Compound & Symmetry & Case & lab value & Method & Remark & E_form [eV atom⁻¹] \\
\hline
hexagonal chromium(III) nitride & P6_3mc, No. 186 & - & CrN (Fm-3m): formation enthalpy = -123.1 kJ/mol (298 K) & DFT-r2SCAN & - & -0.5 \\
hexagonal Ca3 Ga1 In2 Mg3 & P-62m, No. 189 & - & - & DFT-PBEsol & - & -0.4 \\
monoclinic Cd2 In3 Mg1 Sc6 & C2/m, No. 12 & - & - & MACE-MPA-0 (machine-learned potential) & - & -0.3 \\
TiNiPt2AlGa & Pmm2 & Pmm2 order with 0% unlike pairs & - & DFT-PBEsol & - & -0.7 \\
tetragonal Al1 Ga1 Ni3 W1 & P4mm, No. 99 & - & - & MS-PBEl & - & -0.3 \\
rhombohedral ordered Hg0.4Mg0.6S0.2Se0.8 & R3m, No. 160 & - & - & PET-MAD-S 1.6 (machine-learned potential) & - & -1.0 \\
orthorhombic Au2 Bi1 In3 Pd10 & Pmmm, No. 47 & - & - & DFT-PBEsol & - & -0.4 \\
monoclinic ordered Co3Al2.5Ga1.5 & Pm, No. 6 & Pm configuration, 42% heteroatomic pairs & - & DFT-PBEsol & - & -0.4 \\
Sr2ZrO2Te2 & I4/mmm & - & - & DFT-r2SCAN & - & -2.5 \\
tetragonal Ni1 Ta5 W4 & P4/mmm, No. 123 & - & - & PET-OMat-S (machine-learned potential) & - & -0.1 \\
B4NP2Sb & Pm & - & - & DFT-r2SCAN & - & 0.1 \\
rhombohedral lithium aluminum disulfide & R3m, No. 160 & - & - & vdW-DF-C09 & doubtful: it includes the strain energy of another functional's geometry & -1.4 \\